Simulation summary

An O atom (of a hydroxyl; neighbours Ga at 1.93 Å (which has 5 O), In at 2.25 Å (6 O); H at 0.971 Å; 0.97 Å from the defect) at interstitial H (charge +1; as a hydroxyl; nearest metals Ga at 2.3 Å, Ga at 2.6 Å, In at 2.7 Å, Zn at 3.2 Å and In at 3.2 Å) in a-In–Ga–Zn–O with cation ratio In:Ga:Zn = 4:1:1 was studied in r2SCAN (remark: not checked against measurements; a learned potential made the glass; without the cell's charged background, about 0.2 eV higher per unit of positive charge; with the core hole its sign may differ), where its ΔEB(O 1s, initial state) with respect to the pristine-film O average equals 0.62 eV and its initial-state O 1s core-level binding energy shift relative to the same atom in the defect-free structure equals 0.79 eV.
Within B3LYP-D4/C-PCM with 12 explicit outer waters, [SbOF3(OH)2]²⁻(aq) (octahedral, spin multiplicity 1) (remark: a structure keeps a stray imaginary mode) is found to have an average first-shell Sb–F distance of 2.008 Å, a ⟨r(Sb–O_oxo)⟩ of 1.903 Å, an average Sb–O(hydroxide) bond length of 1.993 Å, a number of hydrogen bonds donated to outer-sphere water molecules of 2 and a nHB accepted from outer-shell waters of 7.